HSE06 ΔSCF on r2SCAN+rVV10 geometries run on ZrO₂(-111) (monoclinic, hydroxylated, bridging OH at 4.5 nm⁻²), surface O atom (bonded to 3 Zr, and to C of the adsorbate; 1.2 Å below the adsorbate-free surface's top heavy atom) beside intact adsorbed CO2, adsorbed at a surface density of 0.75 × 10¹⁴ per cm² (remark: its lab check passed, but had no case like this; a bond of the surface opens) finished: core-level O 1s binding energy (from the vacuum level of the adsorbate-free surface, calibrated to one measured line) = 536.83 eV, core-level O 1s binding-energy shift (relative to the substrate's own line) = 2.20 eV
PBEsol ΔSCF on r2SCAN+rVV10 geometries run on Si₀.₅Ge₀.₅(100) with every Si–Ge dimer saturated by OH (on Si) and H (on Ge), adjacent dimers in a row oppositely oriented, surface O atom (bonded to Si, and to Zr of the adsorbate; level with the adsorbate-free surface's top heavy atom) beside reacted Zr(NMe2)4 (turned into C8H25N4Zr (with H from the slab, on O)), adsorbed at a surface density of 0.82 × 10¹⁴ per cm² (remark: its lab check passed, but had no case like this; one random arrangement of the alloy; other products may be lower) finished: core-level O 1s binding energy (from the vacuum level of the adsorbate-free surface, calibrated to one measured line) = 534.71 eV
r2SCAN ΔSCF on r2SCAN+rVV10 geometries run on OH/NH-terminated β-Si₃N₄(0001) with 6.0 OH nm⁻² and 6.0 NH nm⁻², surface O atom (bonded to Si, and to Al of the adsorbate; accepting an H bond from N; 0.1 Å below the adsorbate-free surface's top heavy atom) beside intact adsorbed AlMe2Cl, adsorbed at a surface density of 0.67 × 10¹⁴ per cm² (remark: its lab check passed, but had no case like this; the surface is metastable, as it has a lower form; a bond of the surface opens) finished: core-level O 1s binding energy (from the vacuum level of the adsorbate-free surface, calibrated to one measured line) = 536.31 eV
HSE06 ΔSCF on r2SCAN+rVV10 geometries run on hydroxylated hexagonal La2O3(0001), with 10.0 OH per nm², surface O atom (bonded to 2 La, and to Al of the adsorbate; accepting an H bond from O; 0.4 Å below the adsorbate-free surface's top heavy atom) beside the adsorbed product of the step O-H* + O-AlMe2* → (O)2AlMe* + CH4 (earlier: AlMe3 monomer binds at O-H and loses Me as CH4), coverage 0.83 per nm² (remark: its lab check passed, but had no case like this; one of several forms of this termination; the surface is metastable, as it has a lower form; the product may have lower forms; a little less sure, as it converged slowly) finished: core-level O 1s binding energy (from the vacuum level of the adsorbate-free surface, calibrated to one measured line) = 532.51 eV
r2SCAN ΔSCF on r2SCAN+rVV10 geometries run on bare In0.5Ga0.5As(110), O atom (in O2; bonded to O, and to Ga of the surface) of reacted O3 (split into O2 (on As and Ga) and O (on As and Ga)), coverage 0.69 per nm² (remark: its lab check passed, but had no case like this; the alloy is an ordered stand-in; other products may be lower; less sure, as electrons probably drifted into a level that the hole pulls down) finished: core-level O 1s binding energy (from the vacuum level of the adsorbate-free surface, calibrated to one measured line) = 535.95 eV
LAK ΔSCF on r2SCAN geometries run on TiN(001)/a-Ta₂O₅/TiN(001) stack with 5.2 extra O atoms per nm², O atom (bonded to 2 Ta at 1.87 to 1.92 Å with an angle of 157°; 3.4 Å from the defect's centre; 5.2 Å into the amorphous Ta2O5 from the electrode's outer plane) at N on O's site (2.0 Å into the amorphous Ta2O5 from the electrode's outer plane) in a stack (remark: atoms' shifts narrowly missed their lab check; one small model of the interface; the oxide's binding energies are probably too high) finished: core-level O 1s binding energy (from the Fermi level, calibrated to one measured line) = 530.28 eV
PBEsol ΔSCF on r2SCAN+rVV10 geometries run on amorphous Ta₂O₅ surface with OH at an areal density of 4.7 nm⁻², O atom (in C3H7AlO; bonded to C and Al) of the adsorbed product of the step O-H* + O-AlMe(OiPr)* → (O)2Al(OiPr)* + CH4 (earlier: AlMe2(OiPr) monomer binds at O-H and loses Me as CH4), adsorbed at a surface density of 0.79 × 10¹⁴ per cm² (remark: its lab check passed, but had no case like this; one small patch, and a learned potential made the glass; the surface is metastable, as it has a lower form; the product may have lower forms) finished: core-level O 1s binding energy (from the vacuum level of the adsorbate-free surface, calibrated to one measured line) = 536.16 eV, core-level O 1s binding-energy shift (relative to the substrate's own line) = 0.82 eV
r2SCAN ΔSCF on r2SCAN+rVV10 geometries run on low-cristobalite SiO₂ (101) facet terminated by single silanols at 4.9/nm², surface O atom (bonded to H and Si, and to Ga of the adsorbate; donating an H bond to O; 0.1 Å below the adsorbate-free surface's top heavy atom) beside the adsorbed product of the step O-GaMe2* + O3 → O-GaMe(OOOMe)* (earlier: GaMe3 binds at O-H and loses Me as CH4), adsorbed at a surface density of 0.61 × 10¹⁴ per cm² (remark: its lab check passed, but had no case like this; the product may have lower forms) finished: core-level O 1s binding energy (from the vacuum level of the adsorbate-free surface, calibrated to one measured line) = 539.43 eV, core-level O 1s binding-energy shift (relative to the substrate's own line) = 1.45 eV, initial-state part of the O 1s shift (relative to the substrate's own line) = 1.33 eV, final-state (screening) part of the O 1s shift (relative to the substrate's own line) = 0.12 eV